Co2RuCu (P-6m2) by MACE-MPA-0 (machine-learned potential) → c44 71.97 GPa, Poisson's ratio (Hill) 0.295, longitudinal wave speed c_L in a polycrystal 5.575 km/s, aggregate shear-wave velocity V_S 3.004 km/s, θ_D from elastic constants 435.3 K
Mg2Zn3Se5 (R3m) by MACE-MPA-0 (machine-learned potential) → c44 17.63 GPa
ordered Al0.5In0.5N (R-3m) by PET-OMat-S (machine-learned potential) → c44 104.4 GPa, Poisson's ratio (Hill) 0.241, longitudinal wave speed c_L in a polycrystal 7.255 km/s, aggregate shear-wave velocity V_S 4.239 km/s, θ_D from elastic constants 635.1 K
ordered Hf0.5Zr0.5GeO4 (I-4) by SevenNet-0 (machine-learned potential) → c44 66.23 GPa, Poisson's ratio (Hill) 0.331, longitudinal wave speed c_L in a polycrystal 6.689 km/s, aggregate shear-wave velocity V_S 3.365 km/s, θ_D from elastic constants 510.1 K
ZnSiN2 (R3m) by PET-OMat-S (machine-learned potential) → c44 77.27 GPa
Mg2TiSiO6 (R3) by SevenNet-l3i5+D3(BJ) (machine-learned potential) → c44 81.64 GPa, Poisson's ratio (Hill) 0.287, longitudinal wave speed c_L in a polycrystal 9.023 km/s, aggregate shear-wave velocity V_S 4.929 km/s, θ_D from elastic constants 770.8 K
In5GaP6 (P3m1) by GFN1-xTB (tight binding) → c44 21.79 GPa
NiAgCu2 (R3m) by EAM (force field) → c44 26.20 GPa, Poisson's ratio (Hill) 0.388, longitudinal wave speed c_L in a polycrystal 4.114 km/s, aggregate shear-wave velocity V_S 1.758 km/s, θ_D from elastic constants 249.4 K
TiMoN2 (P-6m2) by PET-MAD-S 1.6 (machine-learned potential) → c44 200.4 GPa, Poisson's ratio (Hill) 0.330, longitudinal wave speed c_L in a polycrystal 7.962 km/s, aggregate shear-wave velocity V_S 4.012 km/s, θ_D from elastic constants 625.5 K
Pd (Fm-3m) by LDA → c44 86.35 GPa; vs expt.: C44 71.37 GPa (single crystal, 293 K, ultrasonic)
AgScF4 (R-3m) by SevenNet-l3i5 (machine-learned potential) → c44 8.71 GPa
HfMoN2 (P-3m1) by PET-OMat-S (machine-learned potential) → c44 191.7 GPa, Poisson's ratio (Hill) 0.262, longitudinal wave speed c_L in a polycrystal 6.499 km/s, aggregate shear-wave velocity V_S 3.693 km/s, θ_D from elastic constants 548.9 K
Na2Pb6BiSbO12 (R-3) by SevenNet-l3i5 (machine-learned potential) → c44 21.57 GPa, Poisson's ratio (Hill) 0.354, longitudinal wave speed c_L in a polycrystal 3.365 km/s, aggregate shear-wave velocity V_S 1.600 km/s, θ_D from elastic constants 211.7 K
Li2HfWO6 (R3) by SevenNet-0 (machine-learned potential) → c44 87.12 GPa, Poisson's ratio (Hill) 0.244, longitudinal wave speed c_L in a polycrystal 5.558 km/s, aggregate shear-wave velocity V_S 3.236 km/s, θ_D from elastic constants 479.6 K
HfTaCSi (R3m) by SevenNet-l3i5 (machine-learned potential) → c44 99.48 GPa, Poisson's ratio (Hill) 0.302, longitudinal wave speed c_L in a polycrystal 4.971 km/s, aggregate shear-wave velocity V_S 2.647 km/s, θ_D from elastic constants 358.6 K
SnSi2Ge3 (I-4m2) by PET-OMat-S (machine-learned potential) → c44 48.26 GPa, Poisson's ratio (Hill) 0.234, H_V (empirical estimate) 5.837 GPa, longitudinal wave speed c_L in a polycrystal 4.996 km/s, aggregate shear-wave velocity V_S 2.945 km/s, θ_D from elastic constants 335.0 K
Mg2YCAs (P4mm) by PET-OMAD-S (machine-learned potential) → c44 58.12 GPa, Poisson's ratio (Hill) 0.217, longitudinal wave speed c_L in a polycrystal 5.936 km/s, aggregate shear-wave velocity V_S 3.570 km/s, θ_D from elastic constants 447.5 K
Hg6SSe5 (R3), at the lattice parameters of Cd6SSe5 by r2SCAN → c44 10.26 GPa, Poisson's ratio (Hill) 0.396, longitudinal wave speed c_L in a polycrystal 2.972 km/s, aggregate shear-wave velocity V_S 1.235 km/s, θ_D from elastic constants 136.6 K
Ta2NbWC4 (R3m) by PET-MAD-S 1.6 (machine-learned potential) → c44 204.7 GPa, Poisson's ratio (Hill) 0.281, longitudinal wave speed c_L in a polycrystal 6.023 km/s, aggregate shear-wave velocity V_S 3.325 km/s, θ_D from elastic constants 496.7 K
CoAuIn3 (P3m1) by MACE-MPA-0 (machine-learned potential) → c44 34.04 GPa
Mo3Ni (Pm-3m) by PBEsol → c44 147.7 GPa, Poisson's ratio (Hill) 0.352, longitudinal wave speed c_L in a polycrystal 6.074 km/s, aggregate shear-wave velocity V_S 2.901 km/s, θ_D from elastic constants 402.4 K
SnPbGe2 (P-4m2) by MACE-MPA-0 (machine-learned potential) → c44 19.22 GPa
CaPb2Bi2 (P-3m1) by PET-OMAD-S (machine-learned potential) → c44 9.49 GPa
KLuS2 (R-3m) by PET-MAD-S 1.6+D3(BJ) (machine-learned potential) → c44 34.07 GPa
InBNP (P3m1) by PBE+D3 (remark: doubtful) → c44 51.47 GPa, Poisson's ratio (Hill) 0.255, longitudinal wave speed c_L in a polycrystal 6.749 km/s, aggregate shear-wave velocity V_S 3.870 km/s, θ_D from elastic constants 531.6 K
GaAl5PAs5 (P3m1) by SevenNet-l3i5 (machine-learned potential) → c44 21.97 GPa
TiRu2Al (Fm-3m), on the lattice of TiNi2Al by PBE → c44 126.8 GPa, Poisson's ratio (Hill) 0.325, longitudinal wave speed c_L in a polycrystal 7.285 km/s, aggregate shear-wave velocity V_S 3.712 km/s, θ_D from elastic constants 529.0 K
CuAl3 (Pm-3m) by LDA → c44 30.11 GPa, Poisson's ratio (Hill) 0.331, longitudinal wave speed c_L in a polycrystal 6.170 km/s, aggregate shear-wave velocity V_S 3.099 km/s, θ_D from elastic constants 425.2 K
Li8SnO6 (P63cm) by PET-MAD-S 1.6 (machine-learned potential) → c44 50.17 GPa, Poisson's ratio (Hill) 0.261, longitudinal wave speed c_L in a polycrystal 6.636 km/s, aggregate shear-wave velocity V_S 3.775 km/s, θ_D from elastic constants 582.6 K
HfNbCN (P4/mmm), at the lattice parameters of TiNbCN by PET-OMAD-S (machine-learned potential) → c44 125.5 GPa, Poisson's ratio (Hill) 0.289, longitudinal wave speed c_L in a polycrystal 7.403 km/s, aggregate shear-wave velocity V_S 4.033 km/s, θ_D from elastic constants 616.9 K
CsBaClBr2 (P4/mmm), at the lattice parameters of CsPbClBr2 by MACE-MPA-0+D3(BJ) (machine-learned potential) → c44 1.30 GPa
NaAgSe (P4/nmm) by PET-MAD-S 1.6+D3(BJ) (machine-learned potential) → c44 11.73 GPa, Poisson's ratio (Hill) 0.357, longitudinal wave speed c_L in a polycrystal 3.361 km/s, aggregate shear-wave velocity V_S 1.583 km/s, θ_D from elastic constants 187.1 K